DFT-r2SCAN run on phospham (PN2H) (No. 19) finished: rms displacement of P along the a axis at 298 K = 0.060 angstrom, root mean square displacement (RMSD) of P along the crystallographic b axis at 298 K = 0.062 angstrom, rms thermal displacement of P atoms parallel to c at 298 K = 0.061 angstrom, rms displacement of N along the a axis at 298 K = 0.073 angstrom, root mean square displacement (RMSD) of N along the crystallographic b axis at 298 K = 0.078 angstrom, rms thermal displacement of N atoms parallel to c at 298 K = 0.084 angstrom